{"compound": "TaPd6In", "space_group": "P4/mmm", "method": "PET-OMat-S (machine-learned potential)", "bulk modulus [GPa]": 167}
{"compound": "InGaS2", "space_group": "Pmn2_1", "method": "PET-OMAD-S (machine-learned potential)", "volume [Å³ per atom]": 21.4}
{"compound": "AuCuIn2Te4", "space_group": "I-42m", "method": "HSE06", "calculated band gap [eV]": 0.44}
{"compound": "Ca3SbCl3", "space_group": "Pm-3m", "method": "WC", "hole mass (harmonic mean over directions) [m_e]": 0.342}
{"compound": "SrNi2Si", "space_group": "Pmmn", "method": "r2SCAN", "lowest optical phonon at the zone centre (negative if imaginary) [cm⁻¹]": 68.87}
{"compound": "ScZn2", "space_group": "P6/mmm", "system": "biaxially strained by -3% in the (0001) plane", "method": "OFR2", "density of states within about 0.2 eV of the Fermi level [states/eV per atom]": 0.580, "mean Fermi velocity [10⁵ m/s]": 5.155, "energy relative to the unstrained cell [meV/atom]": 22.92, "mean in-plane stress, positive in tension [GPa]": -7.354}
{"compound": "MnCrB2", "space_group": "Amm2", "system": "on the lattice of WCrB2", "method": "HISS", "calculated band gap [eV]": 0.00}
{"compound": "CaY2Pt3", "space_group": "P4/mmm", "system": "using the CaSc2Pt3 cell parameters", "method": "HSE12s+SOC", "calculated band gap [eV]": 0.00}
{"compound": "V2S", "space_group": "P4/nmm", "method": "HSE06+D3(BJ)", "density of states within about 0.2 eV of the Fermi level [states/eV per atom]": 0.398}
{"compound": "Li2HgGeS2Te2", "space_group": "C2", "method": "HSE06", "volume [Å³ per atom]": 25.6}
{"compound": "lithium niobite (LiNbO2)", "system": "biaxially strained by +1.6% in the (11-20) plane", "method": "PBEsol", "energy relative to the unstrained cell [meV/atom]": 4.735, "mean in-plane stress, positive in tension [GPa]": 5.399}
{"compound": "GaAl2As3", "space_group": "Imm2", "method": "HSE06", "calculated smallest direct gap [eV]": 2.312}